- TiWC (P3m1, trigonal): DFT-PBE lattice constant a 3.008 angstrom, length of lattice vector c 4.834 angstrom, ρ 10.68 g cm⁻³, mean distance to the closest neighbouring atom 2.122 angstrom
- SnHfO$_{2}$S (P4/mmm, tetragonal): DFT-PBE (remark: doubtful: it includes the strain energy of another functional's geometry) E$_{f}$ -2.0 eV/atom
- HfNiSi (F$\bar{4}$3m, cubic), external pressure of 16 GPa: DFT-HSE06 calculated band gap 1.0 eV
- Hf3Zr3N4O6 (Cm), +1% uniaxial strain along [010]: DFT-r2SCAN (remark: doubtful) harmonic mean of the directional hole effective masses 1.593 mₑ
- ZrWC (P3m1, trigonal): DFT-PBE average DOS within approximately ±0.2 eV of the Fermi level 0.525 states/eV per atom, mean Fermi speed 2.087 10⁵ m/s
- orthorhombic ZnGeN2 (Pna21), +2% biaxial strain in the (001) plane, other dimensions held: MACE-MPA-0 (machine-learned potential) strain-induced change in total energy 12.15 meV/atom, average in-plane stress (σ$_{xx}$ + σ$_{yy}$)/2 (tensile > 0) 7.801 GPa
- Nb$_{3}$V$_{2}$CN$_{4}$ (Amm2, orthorhombic): DFT-PBE average DOS within approximately ±0.2 eV of the Fermi level 0.424 states/eV per atom
- Cu$_{2}$NCl (C2, monoclinic): DFT-PBEsol lattice constant a 4.356 angstrom, b lattice parameter 4.357 angstrom, length of lattice vector c 5.975 angstrom, ρ 5.171 g cm⁻³, mean distance to the closest neighbouring atom 2.029 angstrom, lattice angle β of the conventional cell 90.72 degrees